When a Mo interstitial (Mo<sub>i</sub>) in B-O<sub>5</sub>Ta<sub>2</sub> (C2/c) is calculated with r2SCAN with HSE06 band edges (remark: a lower state may be missing; a further charge may be stable), the highest stable charge is 6 e and the lowest stable charge is 0.00 e.
We ran optB88-vdW//rev-vdW-DF2 on the step in which adsorbed CH<sub>3</sub>CNCH<sub>3</sub> and adsorbed O react to give adsorbed CH<sub>3</sub>NCCH<sub>2</sub> and adsorbed OH on Ru(10-11) (remark: the same calculation in rev-vdW-DF2 missed its lab check) and found that its activation barrier from the separately adsorbed reactants is 1.22 eV.